Simulation summary

compound & space group & method & result \\
\hline
NaInSn2Br6 & P1 & r2SCAN+rVV10 & computed minimum vertical band gap in the presence of SOC 2.73 eV \\
InLa$_3$NiS$_7$ & P6$_3$, No. 173 & DFT (r2SCAN) & conduction-band effective mass 8.10 m_e \\
Al$_4$Ge$_2$LaNi & R$\bar{3}$m, No. 166 & DFT (r2SCAN) & D(E$_F$) 0.18 per eV per atom \\
Al$_3$Ir$_2$Y & P6/mmm, No. 191 & DFT (r2SCAN) & elastic stiffness C11 245 GPa; elastic stiffness C12 87.1 GPa; elastic stiffness C13 100 GPa; elastic stiffness C33 353 GPa; elastic stiffness C44 80.7 GPa \\
Au$_2$Ba$_2$PSn & P$\bar{6}$m2, No. 187 & DFT (r2SCAN) & elastic stiffness C11 103 GPa; elastic stiffness C12 59.3 GPa; elastic stiffness C13 28.0 GPa; elastic stiffness C33 71.2 GPa; elastic stiffness C44 25.3 GPa \\
MnInGaO4 & Imma & r2SCAN+U & conduction-band density-of-states effective mass 0.26 m_e; CB effective density of states at room temperature 3.3e+18 cm^-3; energy offset of the next same-spin conduction band 2.51 eV; hole effective mass m$_h$* 1.9 m_e; valence band DOS mass 4.4 m_e; valence-band effective DOS at room temperature 2.3e+20 cm^-3 \\
I$_6$O$_{18}$Rb$_2$Sn & R$\bar{3}$, No. 148 & DFT (r2SCAN) & heat of formation -0.74 eV atom⁻¹ \\
AsCoTe & P2$_1$3, No. 198 & DFT (r2SCAN) & ⟨V$_{Bader}$⟩(Co) 11.9 Å³; ⟨V$_{Bader}$⟩(As) 18.9 Å³; ⟨V$_{Bader}$⟩(Te) 22.9 Å³ \\